DFT results

Crystal  Space group  System  Theory  Remark  Result
MnHg2Ga2  No. 69  biaxially strained by -3.6% in the (001) plane  PBE  not the ground state  density of states within about 0.2 eV of the Fermi energy 0.492 states/eV per atom; spin polarization near E_F -86.78 %; largest on-site spin moment 1.253 Bohr magnetons
Fe5W3  No. 229  keeping the Mo5W3 lattice  WC  -  density of states within about 0.2 eV of the Fermi energy 0.997 states/eV per atom; spin polarization near E_F 33.33 %; largest on-site spin moment 2.831 Bohr magnetons
Ag2Te  No. 64  -  PBEsol  -  density of states within about 0.2 eV of the Fermi energy 0.108 states/eV per atom; ΔE (vs. P21/c phase) 61.78 meV per atom
Nb2SiC  No. 123  biaxially strained by -1% in the (001) plane  PBE+SOC  -  density of states within about 0.2 eV of the Fermi energy 0.519 states/eV per atom; average v_F 5.719 10⁵ m/s
AlB2-type WB2  -  -  PBEsol  -  density of states within about 0.2 eV of the Fermi energy 0.456 states/eV per atom
HfN  No. 225  keeping the TiN lattice  WC  -  density of states within about 0.2 eV of the Fermi energy 0.246 states/eV per atom; average v_F 12.80 10⁵ m/s
Ti2RhGa  No. 47  -  r2SCAN  -  density of states within about 0.2 eV of the Fermi energy 0.915 states/eV per atom; average v_F 3.036 10⁵ m/s
α-ThSi2-type LaSi2  I41/amd  -  LAK  -  density of states within about 0.2 eV of the Fermi energy 0.441 states/eV per atom
Ag2SnWS6  No. 146  -  PW91  doubtful  density of states within about 0.2 eV of the Fermi energy 0.274 states/eV per atom
Si4GeSn3  No. 160  +1.6% equibiaxial strain in (0001), other strain components zero  PBEsol  -  density of states within about 0.2 eV of the Fermi energy 0.166 states/eV per atom; strain energy E_s 5.351 meV per atom; average in-plane normal stress (+ tensile, − compressive) 2.135 GPa
Ti2V2Si3Ge  No. 6  +2.4% strain applied along the [100] axis  r2SCAN  -  density of states within about 0.2 eV of the Fermi energy 0.632 states/eV per atom; strain energy E_s 6.432 meV per atom; axial stress under uniaxial loading (tensile positive) 5.987 GPa
CrB-type CuZr  -  biaxially strained by -3% in the (100) plane  r2SCAN  -  density of states within about 0.2 eV of the Fermi energy 1.041 states/eV per atom; average v_F 2.572 10⁵ m/s; strain energy E_s 16.59 meV per atom; average in-plane normal stress (+ tensile, − compressive) -4.546 GPa